{"formula": "gaseous SnH3Ph⁻", "case": "doublet, anion of: trihydrido(phenyl)tin", "xc": "ωB97X-D3(BJ)", "remark": "the ion is at best metastable", "shortest Sn-H distance (center to ligand) [Å]": 1.757, "longest Sn-H distance (center to ligand) [Å]": 1.880, "Sn-C distance (center to ligand) [Å]": 2.203, "smallest C-Sn-H angle [degrees]": 90, "largest C-Sn-H angle [degrees]": 103, "smallest H-Sn-H angle [degrees]": 96}
{"formula": "gaseous SnH3(NCO)⁻", "case": "doublet, anion of: trihydrido(isocyanato)tin", "xc": "ωB97X-D3(BJ)", "shortest Sn-H distance (center to ligand) [Å]": 1.735, "longest Sn-H distance (center to ligand) [Å]": 1.828, "Sn-N distance [Å]": 2.353, "smallest H-Sn-H angle [degrees]": 99, "largest H-Sn-H angle [degrees]": 104, "smallest H-Sn-N angle [degrees]": 92}
{"formula": "gaseous SnH3(NH2)", "case": "name: amidotrihydridotin", "xc": "ωB97X-D3(BJ)", "shortest Sn-H distance (center to ligand) [Å]": 1.699, "longest Sn-H distance (center to ligand) [Å]": 1.711, "Sn-N distance [Å]": 2.027, "smallest H-Sn-H angle [degrees]": 110, "largest H-Sn-H angle [degrees]": 112, "smallest H-Sn-N angle [degrees]": 106}
{"formula": "gaseous SnH3(OH)", "xc": "PBE0-D3(BJ)", "shortest Sn-H distance (centre to ligand) [Å]": 1.700, "longest Sn-H distance (centre to ligand) [Å]": 1.710, "Sn-O distance (centre to ligand) [Å]": 1.974, "intrinsic atomic orbital charge on the central Sn [e]": 0.96, "Bader charge on the central Sn [e]": 1.68}
{"formula": "gaseous SnH2⁺", "case": "doublet, in loosely held pieces, cation of: tin dihydride", "xc": "ωB97X-D3(BJ)", "shortest Sn-H distance [Å]": 2.468, "H-Sn-H angle [degrees]": 18}